With PBEsol, we obtain for Rh2AgIn3 in P4/mmm a resistivity at 300 K of 18.4 μΩ cm.
With PBEsol, we obtain for MgScCu2 in Fm-3m a volume of 15.7 Å³/atom.
With PET-OMAD-S (machine-learned potential), we obtain for ZrHf3CN3 in Amm2 a volume of 11.7 Å³/atom.
With HSE06, we obtain for YAgAs in P6_3/mmc a density of states within about 0.2 eV of the Fermi level of 0.485 states/eV per atom.
Calculations on SnPb3F4Br4 in Cm (+1.6% uniaxial strain along [010]) with MS0 yield a calculated smallest direct gap of 2.702 eV.
Calculations on LiHTe in Ama2 with RPA@r2SCAN yield a formation energy of -0.50 eV/atom.
With MEAM (force field), we obtain for D1a WNi4 (-1.2% uniaxial strain along [110]) an energy relative to the unstrained cell of 1.092 meV/atom and a uniaxial stress, positive in tension of -2.530 GPa.
With HSE06, we obtain for MgZn2SeTe2 in P3m1 (+2.4% uniaxial strain along [0001]) a calculated band gap of 1.44 eV.
Calculations on Sc2AsPSe8 in P1 with r2SCAN+D3(BJ) (remark: doubtful) yield an electron effective mass of 0.76 m_e.
Calculations on YLu3B4 in Cm with r2SCAN+D3(BJ) yield a formation energy of -0.48 eV/atom.
With AM05, we obtain for Ta2Nb2GeSi in P4mm a volume of 16.3 Å³/atom.
With AM05, we obtain for MoCu3 in P6_3/mmc a density of states within about 0.2 eV of the Fermi level of 0.779 states/eV per atom.